DFT results

Ga<sub>2</sub>LiNaTe<sub>4</sub>(100) [I-4, #82], 16.9 Å film / HSE06@PBE / theoretical minimum direct band gap 2.285 eV
Mo<sub>2</sub>S<sub>3</sub>Te [Cm, #8], 2D slab, 1 layer / HSE06@PBE (remark: doubtful) / VBM depth below vacuum 6.18 eV
HfTi<sub>3</sub>(100) [Imm2, #44], 9.0 Å film / RPBE / electron work function 3.12 eV
AsPTa<sub>2</sub>(100) [Imm2, #44], 10.1 Å film / r²SCAN (remark: doubtful: it includes the strain energy of another functional's geometry) / surface energy 2.53 J m⁻²
IPZr [P3m1, #156], 2D slab, 3 layers / AM05 (remark: doubtful) / electron work function 6.24 eV
C<sub>5</sub>Si<sub>4</sub>Sn [Cm, #8], neutral Si vacancy (V<sub>Si</sub>) (site 4 of 4), 30-atom cell / PBE+D3 / net spin magnetic moment per cell 2.011 Bohr magnetons / maximum spin magnetic moment on a single atom 0.628 Bohr magnetons
C15 Laves phase BaPd<sub>2</sub>, Cu on the Pd site (Cu<sub>Pd</sub>), 1 in 16 / GGA-PBEsol (remark: doubtful) / mean density of states in a window of roughly ±0.4 eV centred on E<sub>F</sub> 0.329 states/eV per atom
NbO<sub>4</sub>V(110) [I4<sub>1</sub>md, #109], 7.0 Å film / GGA-PBEsol / total magnetic moment per atom 0.22 Bohr magnetons per atom
CeCo2Si2 [I4/mmm], neutral cerium vacancy (V_Ce), simulation box of 25 atoms / GGA-PBE / mean density of states in a window of roughly ±0.4 eV centred on E<sub>F</sub> 1.092 states/eV per atom
Bi<sub>2</sub>Sb<sub>2</sub>Se<sub>3</sub>Te<sub>3</sub> [Cm, #8], 2D slab, 2 layers / r2SCAN+rVV10 (remark: doubtful) / EA 5.17 eV
Al<sub>2</sub>GaInS<sub>6</sub> [Cm, #8] / GGA-PBE (remark: doubtful: it includes the strain energy of another functional's geometry) / formation energy -0.78 eV per atom
MgZn7O8 [Pm], neutral O vacancy (site 2 of 8), 32-atom cell, from the pure elements / r²SCAN (remark: doubtful: it includes the strain energy of another functional's geometry) / energy of formation 4.90 eV
BaO<sub>6</sub>PbTi<sub>2</sub> [I4mm, #107], N on the O site (N<sub>O</sub>) (next to 2 Ti), 1 in 24 / GGA-PBEsol / ΔE<sub>sub</sub> 5.07 eV
Mg<sub>3</sub>Tl<sub>2</sub>Zr<sub>3</sub> [Amm2, #38] / GGA-PBE / mean density of states in a window of roughly ±0.4 eV centred on E<sub>F</sub> 0.717 states/eV per atom
HfO<sub>12</sub>Pb<sub>4</sub>Zr<sub>3</sub> [I4mm, #107] / GGA-PBEsol / harmonic average of the effective mass of holes over crystal directions 0.564 mₑ
TaMo [Pm-3m] / AM05 (remark: doubtful) / mean density of states in a window of roughly ±0.4 eV centred on E<sub>F</sub> 0.659 states/eV per atom
Ge3Si3N8 [C2] / GGA-PBE / unit-cell edge length a 9.462 Å / b-axis length 6.709 Å / c 6.644 Å / cell angle beta (conventional cell) 134.4 degrees
HgLiTe(100) [Pnma, #62], 11.8 Å film / r²SCAN (remark: doubtful: the cells may differ in a second way, such as a distortion that only some of them made, so their differences needn't come from the stated change) / theoretical band gap E<sub>g</sub> 0.00 eV
AlInP<sub>2</sub> [P-4m2, #115] / GGA-PBE / density 3.610 g/cm³ / mean nearest-neighbor separation 2.442 Å / Al–neighbour distance averaged over the 4 closest atoms 2.404 Å / In–neighbour distance averaged over the 4 closest atoms 2.557 Å
CHfNZr [P3m1, #156], S on the N site (S<sub>N</sub>), 1 in 9 / PET-OMAD-S (machine-learned potential) / ΔE<sub>sub</sub> 1.35 eV
Bi<sub>2</sub>La [Cmce, #64] / PET-MAD-S 1.6 (machine-learned potential) (remark: without LO-TO splitting) / highest-frequency Γ mode without LO–TO splitting 111 cm^-1
TaSi2, (001) film, about 9 Å thick, with Hf for the outermost Ta / GGA-PBE / electron work function 3.66 eV
Al<sub>2</sub>Se<sub>3</sub> [R3, #146], neutral Al vacancy (V<sub>Al</sub>) (3-fold site), 30-atom cell, Al-rich / AM05 (remark: doubtful: it includes the strain energy of another functional's geometry) / energy of formation 1.84 eV
L12 Pd3Au [Pm-3m], (111) surface, 9.1 Å film / DFT-LDA / electron work function 5.72 eV